Crystal & System & Method & Remark & O K-edge XAS peak cross-section (1st of 4 peaks) [Mb] & Peak absorption cross section at the oxygen K edge (2nd peak out of 4) [Mb] & O K-edge NEXAFS cross section at the 3rd of 4 maxima [Mb] & O K-edge XAS peak cross-section (peak 4 of 4) [Mb] \\
\hline
amorphous form of InGaZnO4 & O atom (neighbours Ga at 1.92 Å (which has 4 O), Zn at 2.08 Å (4 O), Zn at 2.08 Å (4 O), In at 2.18 Å (5 O)), no defects, quench #4, broadening = 1 eV, energy calibrated to expt. ZnO peak & r²SCAN with a full core hole & not checked against measurements; a learned potential made the glass & 1.07 & 1.11 & 0.41 & 0.39 \\